## uncoated RuAl(110) substrate, ordered monolayer of the carboxylic acid C12H24O2 (R-COOH → RCOO* + ½ H2, R = undecyl), 5.32 molecules per nm², 2 per cell
r2SCAN+rVV10 on rev-vdW-DF2 geometries results
remark: not checked against measurements; r2SCAN+rVV10's magnetism here may be an artefact
reaction energy per molecule relative to the uncoated surface and gas-phase molecules (negative = favorable): -2.30 eV
work function of the unfunctionalized surface: 4.81 eV

## bare Pt(111) substrate, ordered monolayer of the alkyne C6H10 (R-C≡CH → RCC* + ½ H2, R = butyl), 5 molecules per nm², 1 per cell
rev-vdW-DF2 results
remark: not checked against measurements
reaction energy per molecule relative to the uncoated surface and gas-phase molecules (negative = favorable): -1.51 eV
energy change per unit area on reaction of the gas with the uncoated surface (negative if energy is released): -7.5 eV/nm²
work function of the unfunctionalized surface: 5.99 eV

## bare rutile TiO2(110), ordered monolayer of the carboxylic acid C12H25NO2 (R-COOH → RCOO* + H*, R = 11-aminoundecyl, H* on a surface anion), 5.23 molecules per nm², 2 per cell
r2SCAN+rVV10 on rev-vdW-DF2 geometries results
remark: not checked against measurements; sensitive to the slab's thickness; not every molecule is bonded to the surface; protons moved, so the layer isn't quite the equation's product
reaction energy per molecule relative to the uncoated surface and gas-phase molecules (negative = favorable): -2.45 eV

## bare Ni(111), ordered monolayer of the amine C12H27N (R-NH2 → RNH2*, R = dodecyl), 5.5 molecules per nm², 2 per cell
optB88-vdW on rev-vdW-DF2 geometries results
remark: not checked against measurements
reaction energy per molecule relative to the uncoated surface and gas-phase molecules (negative = favorable): -2.11 eV

## α-quartz SiO2(0001) surface with a geminal silanol density of 9.7 nm⁻², ordered monolayer of the aminosilane C10H16F9NSi (O-H* + R-SiMe2(NMe2) → O-SiMe2R* + HNMe2, R = 1H,1H,2H,2H-perfluorohexyl), 1.95 molecules per nm², 2 per cell
optB88-vdW on rev-vdW-DF2 geometries results
remark: not checked against measurements
reaction energy per molecule relative to the uncoated surface and gas-phase molecules (negative = favorable): -1.22 eV

## bare tetragonal SrTiO3(001), SrO-ended, ordered monolayer of the alcohol C18H38O (R-OH → RO* + H*, R = octadecyl, H* on a surface anion), 4.95 molecules per nm², 3 per cell
BEEF-vdW on rev-vdW-DF2 geometries results
remark: not checked against measurements
reaction energy per molecule relative to the uncoated surface and gas-phase molecules (negative = favorable): -2.20 eV

## bare Al(111) substrate, ordered monolayer of the thiol C11H22S (R-SH → RS* + ½ H2, R = undec-10-enyl), 3.63 molecules per nm², 1 per cell
optB88-vdW on rev-vdW-DF2 geometries results
remark: not checked against measurements; a thicker slab binds a little more weakly
reaction energy per molecule relative to the uncoated surface and gas-phase molecules (negative = favorable): -2.42 eV

## bare rutile SnO2(110), ordered monolayer of the carboxylic acid C19H38O2 (R-COOH → RCOO* + H*, R = octadecyl, H* on a surface anion), 4.66 molecules per nm², 2 per cell
rev-vdW-DF2 results
remark: not checked against measurements; sensitive to the slab's thickness; not every molecule is bonded to the surface; protons moved, so the layer isn't quite the equation's product
reaction energy per molecule relative to the uncoated surface and gas-phase molecules (negative = favorable): -3.29 eV
energy change per unit area on reaction of the gas with the uncoated surface (negative if energy is released): -15.3 eV/nm²

## wurtzite ZnO, clean (10-10) surface, ordered monolayer of the thiol C12H10S (R-SH → RS* + H*, R = biphenyl-4-yl, H* on a surface anion), 3.98 molecules per nm², 2 per cell
optB88-vdW on rev-vdW-DF2 geometries results
remark: not checked against measurements
reaction energy per molecule relative to the uncoated surface and gas-phase molecules (negative = favorable): -2.86 eV